First-principles data

pristine W(110), reaction TaCl5 → TaCl4* + Cl* at a full inhibitor layer of aniline (bound by aniline → C6H6N* + ½ H2; 2.0 per nm²), 1.48 nm² of surface per supercell | rev-vdW-DF2//r2SCAN+rVV10 (remark: not checked against measurements; the inhibitors move aside, over an unknown barrier) | apparent activation energy relative to the separated reactants -2.14 eV | activation energy from the adsorbed state 0.23 eV | E(adsorbed products) − E(separated reactants) -3.48 eV
wurtzite gallium(III) nitride [No. 186], defect pair of a manganese dopant on a gallium site and a gallium vacancy, spin-polarized, total moment 5 μB at charge state 0 and 4 μB at charge state -1 | HISS (remark: the spin is unsure; this method missed its lab check) | acceptor ionization energy (0/-1) 1.85 eV | transition level ε(0/-1) measured down from the CBM 2.20 eV
isolated V atom on a suspended pristine 1T-SnS2 monolayer | r2SCAN+rVV10 (remark: this method missed its lab check) | binding energy at the most stable site, relative to the free atom (positive = bound) 6.48 eV | energy of the transition state for crossing the sheet, with the free atom as zero -2.05 eV | relative energy of the deepest site (zero: V atom in its bulk) -1.57 eV | ΔE_TS for passing through the sheet (ref. bulk V) 2.86 eV
HfZrO4 [Pc], W on Hf's site next to interstitial H, an ordered alloy, in its lowest form at each charge | HSE06 hybrid DFT (remark: the supercell may bias an open shell's anisotropy; not checked against measurements) | Fermi level above E_V at which the stable charge state changes between 0 and -1, for a hydrostatic volume change of -1.5% 4.259 eV | Fermi level above E_V at which the stable charge state changes between 0 and -1, for a hydrostatic volume change of +1.5% 4.053 eV | (0/-1) charge transition level above the VBM at -2% biaxial strain in the (001) plane 4.090 eV | (0/-1) charge transition level above the VBM at +2% biaxial strain in the (001) plane 4.129 eV | CTL (0/-1) referenced to the valence band edge at -1% strain, uniaxial loading along [100] 4.134 eV | CTL (0/-1) referenced to the valence band edge at +1% strain, uniaxial loading along [100] 4.175 eV